Simulation summary

At the PBEsol, with HSE06's band energies level, MgGa2SiN4 (space group I-42m, #121) shows a percentage of n-type resistivity due to acoustic-phonon scattering, rounded to the nearest 5% of 15 %, a momentum relaxation time τm of electrons of 120 fs, a mobility of electrons along the most favourable axis, calculated with full matrix elements of 720 cm² V⁻¹ s⁻¹, a magnitude of the thermoelectric power α for electron doping of 10¹⁸ cm⁻³ within that model of 290 μV/K, an electron density-of-states effective mass (HSE06) of 0.29 m0 and a μn in the basal plane of a hexagonal, trigonal or tetragonal structure of 720 cm² V⁻¹ s⁻¹. At the PBEsol, with HSE06's band energies level, Zn4OS3 (space group P-43m) shows a percentage of n-type resistivity due to acoustic-phonon scattering, rounded to the nearest 5% of 0.00 %, a momentum relaxation time τm of electrons of 52 fs, a mobility of electrons along the most favourable axis, calculated with full matrix elements of 390 cm² V⁻¹ s⁻¹, a magnitude of the thermoelectric power α for electron doping of 10¹⁸ cm⁻³ within that model of 250 μV/K, an electron density-of-states effective mass (HSE06) of 0.22 m0 and an acoustic-phonon contribution to the hole resistivity, to the nearest 5% of 15 %.